With r2SCAN+U+rVV10, we obtain for triclinic Co5NiMgO12 (space group P1) a nearest-neighbour Co–O distance of 1.83 angstrom, a nearest-neighbour Ni–O distance of 1.85 angstrom and a nearest-neighbour Mg–O distance of 2.09 angstrom.